Simulation summary

* GaAlP2 [R3m], at 3 GPa: PBEsol hole conductivity effective mass (directional harmonic mean) 0.272 m0
* MoSeTe, nanosheet, +0.75% uniaxial strain in its plane, at right angles to a shortest lattice vector: rSCAN (remark: doubtful) hole conductivity effective mass (directional harmonic mean) 0.743 m0
* AuSi2N3 [Cmc21]: PBEsol (remark: doubtful) hole conductivity effective mass (directional harmonic mean) 1.590 m0
* Ba6SnSiO10 [I-42m]: PBEsol (remark: doubtful) hole conductivity effective mass (directional harmonic mean) 1.175 m0